RPBE predicts that chlorine impurity at the CSL Σ5 (210)[001] symmetric tilt boundary in fcc rhodium (0.81 nm² per solute atom) (remark: the same calculation in r2SCAN missed its lab check) has a segregation energy from a substitutional site in bulk Rh (negative if bound) (most stable site) of -1.45 eV.